Q: What does DFT (LDA) give for BiGe₂SbSe₅ [R3m] (remark: doubtful: it includes the strain energy of another functional's geometry)?
A: The formation energy from the elements is -0.23 eV/atom.

Q: What does DFT-PBEsol give for Ga₂O₄Sr [Cc]?
A: The formation energy from the elements is -2.28 eV/atom.

Task: estimate the MACE-MPA-0 (machine-learned potential) result for BFeTa [P-62m].
Answer: formation energy from the elements -0.61 eV/atom

Q: What does DFT (LDA) give for Ni₃Pt [R-3m] (ferromagnetic) (remark: doubtful: it includes the strain energy of another functional's geometry)?
A: The formation energy from the elements is 0.07 eV/atom.

Task: estimate the DFT-PBE result for Hf₂Se₆Zr [Immm].
Answer: formation energy from the elements -0.97 eV/atom

Q: What does DFT-PBE give for SSeTeZn₃ [P3m1]?
A: The formation energy from the elements is -0.61 eV/atom.

Task: estimate the rev-vdW-DF2 result for Zr4AlC3 [P63/mmc] (remark: doubtful: it includes the strain energy of another functional's geometry).
Answer: formation energy from the elements -0.87 eV/atom

Q: What does rev-vdW-DF2 give for ordered Cd₀.₅Hg₀.₅S [P-6m2]?
A: The formation energy from the elements is -0.22 eV/atom.

Task: estimate the RPBE result for LiPtO6Cl [P312].
Answer: formation energy from the elements -0.04 eV/atom

Q: What does PET-OMAD-S (machine-learned potential) give for SSe₂Sn₆Te₃ [C2]?
A: The formation energy from the elements is -0.35 eV/atom.

Q: What does DFT-PBEsol give for Ge₃Hf₃N₈ [Pm] (remark: doubtful: it includes the strain energy of another functional's geometry)?
A: The formation energy from the elements is -0.81 eV/atom.

Task: estimate the PBE+U result for F₇Fe₂Na [Cmmm].
Answer: formation energy from the elements -2.68 eV/atom

Q: What does DFT-PBE give for BiNaSeTe [P3m1] (ordered P3m1 structure with 17% unlike-atom pairs)?
A: The formation energy from the elements is -0.49 eV/atom.

Q: What does SevenNet-l3i5 (machine-learned potential) give for ordered Mg₀.₅Zn₀.₅O [P3m1]?
A: The formation energy from the elements is -2.04 eV/atom.

Q: What does PW91 give for FeRhSc [Imma] (remark: doubtful: it includes the strain energy of another functional's geometry)?
A: The formation energy from the elements is -0.56 eV/atom.

Q: What does DFT-PBE give for As₂Cl₂PtZr [P2/m]?
A: The formation energy from the elements is -0.46 eV/atom.

Task: estimate the r2SCAN+rVV10 result for ordered W₀.₅Mo₀.₅S₂ [P-6m2].
Answer: formation energy from the elements -1.03 eV/atom

Q: What does DFT (LDA) give for a sheet of BiInSTe₂ (remark: doubtful: it includes the strain energy of another functional's geometry)?
A: The formation energy from the elements is -0.20 eV/atom.

Q: What does DFT-PBE give for TaVCSn [Pmm2]?
A: The formation energy from the elements is 0.74 eV/atom.

Q: What does vdW-DF-cx give for BiGa₂SbTe₆ [Pm] (remark: doubtful: it includes the strain energy of another functional's geometry)?
A: The formation energy from the elements is -0.15 eV/atom.

Q: What does DFT-r2SCAN give for C₂LuTlZn [P-4m2] (remark: doubtful: it includes the strain energy of another functional's geometry)?
A: The formation energy from the elements is 0.69 eV/atom.

Task: estimate the DFT-PBEsol result for ordered W₀.₅Mo₀.₅Si₂ [P4/mmm].
Answer: formation energy from the elements -0.52 eV/atom

Q: What does DFT-PBEsol give for ordered Mg₀.₅Zn₀.₅Cu₃ [P4/mmm]?
A: The formation energy from the elements is -0.05 eV/atom.

Experiment gives W2N (Fm-3m) a formation enthalpy of -17 kcal/mol (298 K).
Task: estimate the PET-MAD-S 1.6 (machine-learned potential) result for W2N [I41/amd].
Answer: formation energy from the elements -0.10 eV/atom